Simulation summary

| formula | system | theory | remark | result |
|---|---|---|---|---|
| an isolated pair of neutral Os and Ir atoms | lowest electronic state found, relative to the separate atoms | scalar-relativistic ωB97M-V | not checked against measurements; lacks spin-orbit coupling, which matters here | interaction energy (1.8 Å apart) 1.012 eV; interaction energy (2 Å apart) -1.840 eV |
| an isolated pair of neutral Lu and Pb atoms | lowest electronic state found, relative to the separate atoms | scalar-relativistic ωB97M-V | not checked against measurements; lacks spin-orbit coupling, which matters here | interaction energy (2 Å apart) 5.009 eV; interaction energy (2.2 Å apart) 1.207 eV; interaction energy (2.4 Å apart) -0.587 eV; interaction energy (2.6 Å apart) -1.510 eV |
| homonuclear pair of neutral lutetium atoms in isolation | lowest electronic state found, relative to the separated-atom limit | scalar-relativistic MP2 | not checked against measurements | interaction energy (1.1 Å apart) 148.9 eV; interaction energy (1.2 Å apart) 92.61 eV; interaction energy (1.3 Å apart) 58.45 eV; interaction energy (1.4 Å apart) 37.13 eV; interaction energy (2 Å apart) 2.404 eV; interaction energy (2.2 Å apart) 0.892 eV |
| an isolated pair of neutral Lu and Ta atoms | lowest electronic state found, relative to the separate atoms | scalar-relativistic Hartree-Fock | not checked against measurements | interaction energy (0.9 Å apart) 434.2 eV; interaction energy (1 Å apart) 259.6 eV |
| Tc–Re pair (neutral atoms, isolated) | lowest electronic state found, relative to the separated-atom limit | scalar-relativistic ωB97M-V | not checked against measurements | interaction energy (0.35 Å apart) 10736.6 eV; interaction energy (0.4 Å apart) 7352.4 eV; interaction energy (0.45 Å apart) 5120.4 eV; interaction energy (0.5 Å apart) 3606.7 eV; interaction energy (0.6 Å apart) 1924.8 eV; interaction energy (0.7 Å apart) 1099.6 eV |
| Hf–Tl pair (neutral atoms, isolated) | lowest electronic state found, relative to the separated-atom limit | scalar-relativistic ωB97M-V | not checked against measurements; lacks spin-orbit coupling, which matters here | interaction energy (1.2 Å apart) 135.8 eV; interaction energy (1.3 Å apart) 89.98 eV; interaction energy (1.4 Å apart) 60.42 eV; interaction energy (1.5 Å apart) 40.96 eV; interaction energy (1.6 Å apart) 27.64 eV; interaction energy (1.8 Å apart) 12.20 eV |
| La–Re pair (neutral atoms, isolated) | lowest electronic state found, relative to the separated-atom limit | scalar-relativistic CCSD(T) | not checked against measurements; lacks spin-orbit coupling, which matters here | interaction energy (1.8 Å apart) 2.830 eV; interaction energy (2 Å apart) -1.431 eV |